First-principles data

clean (110) facet of W, reaction MoCl5 → MoCl5* (between the inhibitors) at a full inhibitor layer of CF3C2H4SH (bound by CF3C2H4SH → C3H4SF3* + ½ H2; 6.1 per nm²), less one molecule per cell,, in-plane cell area 1.48 nm², pressure of the gas 10 Pa / transition-state theory on rev-vdW-DF2//r2SCAN+rVV10 (remark: not checked against measurements; from a constrained structure, not a true saddle; the inhibitors move aside, over an unknown barrier; the reference layer relaxed to a lower form; the top may be a constrained point on the way into the layer; with estimated vibrations) / log₁₀ of the net reaction rate per surface site (s⁻¹) at 250 °C, side reactions ignored -15.3 / log₁₀ of the net reaction rate per surface site (s⁻¹) at 400 °C, side reactions ignored -12.2 / log₁₀ of the net reaction rate per surface site (s⁻¹) at 550 °C, side reactions ignored -10.2
Mo(110) with a (2×1) array of threefold-coordinated O adatoms at a coverage of 0.5 ML, reaction MoO2Cl2 → MoO2Cl* + Cl* at a full inhibitor layer of (dimethylamino)trimethylsilane (bound by SiMe3(NMe2) → SiC3H9* + C2H6N*; 1.1 per nm²), in-plane cell area 1.82 nm², pressure of the gas 10 Pa / transition-state theory on optB88-vdW//r2SCAN+rVV10 (remark: not checked against measurements; from a constrained structure, not a true saddle; the inhibitors move aside, over an unknown barrier; with estimated vibrations) / Arrhenius E_a of the reaction from the adsorbed state at 400 °C 0.20 eV / log10 of the forward rate constant from the adsorbed state (s⁻¹) at 400 °C 11.7 / log10 k_r (reverse reaction, k_r in s⁻¹) at 400 °C 12.2 / log₁₀ of the forward reaction rate per surface site (s⁻¹) at 400 °C, back reaction ignored 4.2